Simulation summary

| Formula | Case | Method | Remark | Impurity segregation energy with respect to the substitutional position in bulk Ru (negative = attractive) [eV] |
|---|---|---|---|---|
| Ag at the (11-23)[1-100] symmetric tilt grain boundary in hcp Ru | substituting for Ru 1.2 Å from the boundary plane, one solute atom per 0.83 nm² | DFT (r2SCAN) | this method missed its lab check | -0.58 |